DFT results

According to DFT (r2SCAN), Zn diffusing by the vacancy mechanism in hafnium carbide (HfC) (space group No. 225) (on C's site, paired with a vacancy of C) has a μ(Zn) in the lowest-energy state of 0 μB, a relaxation volume in the lowest-energy state of 11.7 Å3 and a closest Zn-Hf contact in the lowest-energy structure of 2.52 Å.